Calculations on Mn$_{2}$O(PO$_{4}$) (C2/c) with r2SCAN+U yield a B$_{0}$ of 131 GPa.